Calculated properties

Compound; Space group; System; Method; Remark; Result
HfVO4; Pmmm, No. 47; (001) face, 10.0 Å film; HSE06 hybrid DFT; -; net spin moment 0.17 μB/atom
MgPbS2; R-3m, No. 166; (11-20) face, 3.9 Å film; HSE06 hybrid DFT; -; CBM depth below vacuum 2.38 eV
TiMoSi3C5; P3m1, No. 156; indium incorporated on the molybdenum sublattice, 1 in 4; r2SCAN meta-GGA; -; "lattice parameter along the a axis 3.146 Å; lattice parameter c 13.47 Å; average bond length at the dopant site (4 nearest neighbors) 2.187 Å; ΔV_atom/V_atom 1.230 %"
Zr2WGe2; P4/mbm, No. 127; (100) face, 6.8 Å film; r2SCAN+SOC; -; surface energy γ 2.38 J m-2
SrMg2I6; -; chlorine incorporated on the iodine sublattice (next to 2 Mg and 1 Sr) in a sheet, 1 in 18; HSE06 hybrid DFT; -; CBM depth below vacuum 2.62 eV
Sr2Cu4Ga3Sn; P-4m2, No. 115; neutral copper vacancy (site 3 of 3), 30-atom cell; SOGGA; -; mean density of states in a window of roughly ±0.4 eV centred on E_F 0.475 states/eV per atom
BaPdNiZn; R3m, No. 160; -; SevenNet-0 (machine-learned potential); -; "VRH shear modulus G 19.64 GPa; VRH Young's modulus 52.09 GPa; elastic tensor component C11 107.5 GPa; elastic tensor component C12 52.44 GPa; elastic tensor component C13 22.88 GPa; elastic tensor component C33 64.36 GPa"
ε-Ti2N; -; -; PBEsol+DMFT; -; "long-time d-shell moment in the paramagnet (maximum over sites) 0.052 μB; largest instantaneous d-electron local moment 1.562 μB"
BaMgCu2; P63/mmc; -; PET-MAD-S 1.6 (machine-learned potential); -; E_f -0.04 eV atom⁻¹
WMoSe2Te2; Pmm2, No. 25; neutral selenium antisite on the tellurium site (next to 3 W), 24-atom cell; r2SCAN+rVV10; -; "mean radial shift ⟨Δr⟩ of the defect's first neighbours (negative if inward) -0.043 Å; maximum change in position of a host atom 0.054 Å"
Sr2Au3Ga6; P-62m, No. 189; (10-10) face, 13.6 Å film; r2SCAN+rVV10; doubtful: it includes the strain energy of another functional's geometry; surface energy γ 0.99 J m-2
Nb4Ru5Zn; P4/mmm, No. 123; -; BEEF-vdW; -; mean density of states in a window of roughly ±0.4 eV centred on E_F 1.035 states/eV per atom